Simulation summary

AlP in I-4m2, Pb substituting for Al, under -0.8% of biaxial strain in the (001) plane, 6.25% Pb by PBEsol+D3(BJ) → net spin moment of the cell 0.921 μB, largest spin moment on one atom 0.096 μB
Ga2AlP2As in P3m1, #156, Sn substitutional on As, substituted fraction x = 1/4 by PBE0 (remark: doubtful) → net spin moment of the cell 0.000 μB, largest spin moment on one atom 0.000 μB
cubic SrZrO3 in Pm-3m, #221, N substitutional on O, 4.17% N-doped by DFT-PBE → net spin moment of the cell 1 μB, largest spin moment on one atom 0.465 μB
ordered Ge0.5Si2.5N4 in I-4, #82, Al substitutional on Si (site 2 of 2), substituted fraction x = 1/20 by DFT (r2SCAN) → net spin moment of the cell 1 μB, largest spin moment on one atom 0.055 μB
ordered Sn0.5Si0.5O2 in P2, #3, N substitutional on O (site 5 of 6), 8.33% N-doped by RPBE → net spin moment of the cell 1 μB, largest spin moment on one atom 0.504 μB
MgCd2Zn3O6 in P3m1, neutral Zn vacancy (site 3 of 3), 36-atom cell by DFT-PBE (remark: doubtful: the moment doesn't fit the electron count, so bands are partly filled on this k-mesh) → net spin moment of the cell 1.1 μB, largest spin moment on one atom 0.277 μB
ordered Cd0.25Zn0.75O in Pm, #6, Ag substitutional on Zn (site 2 of 3), at a (001) biaxial strain of -1.5% (ordered structure's axes), site fraction 1/12 by DFT-PBE → net spin moment of the cell 1 μB, largest spin moment on one atom 0.273 μB
Rb2Cs2PCl in R-3m, S substituting for Cl, 1 in 4 by PBE+D4 (remark: doubtful) → net spin moment of the cell 0.000 μB, largest spin moment on one atom 0.000 μB
Ge7Si5 in P3m1, P substituting for Si (site 5 of 5), 5% P by DFT (LDA) (remark: doubtful: the moment doesn't fit the electron count, so bands are partly filled on this k-mesh) → net spin moment of the cell 0.560 μB, largest spin moment on one atom 0.064 μB
LaYO3 in P-3m1, #164, F substitutional on O (next to 4 Y), 16.7% F-doped by DFT (r2SCAN) (remark: doubtful) → net spin moment of the cell 0.225 μB, largest spin moment on one atom 0.033 μB
Y2H6P3F3 in P321, #150, neutral P self-interstitial, 42 atoms per supercell by DFT (r2SCAN) → net spin moment of the cell 1 μB, largest spin moment on one atom 0.060 μB
HfC in P63mc, neutral Hf vacancy (site 1 of 2), 32-atom cell by vdW-DF (remark: doubtful: the moment doesn't fit the electron count, so bands are partly filled on this k-mesh) → net spin moment of the cell 1.123 μB, largest spin moment on one atom 0.297 μB